With r²SCAN, we obtain for a neutral Li interstitial defect in ZrHf2GeO8 in P2/m (24-atom cell) a maximum host-atom displacement of 0.348 Å.
Calculations on the (11-20) surface of GaAlP2 in P3m1 (7.6 Å film) with HSE06@PBE yield an ionization potential (IP) of 6.15 eV.